| crystal | space group | case | method | dNN(Pd) in the bulk [angstrom] | Lowdin charge of Pd, bulk [e] |
|---|---|---|---|---|---|
| Nb | Im-3m, No. 229 | Pd on Nb's site at the 1/2⟨111⟩ edge dislocation, Burgers vector b = 1/2⟨111⟩, ξ = ⟨112⟩, glide on (110), linear defect density of 1 per 8.0 Å | GGA-PBEsol | 2.83 | 0.33 |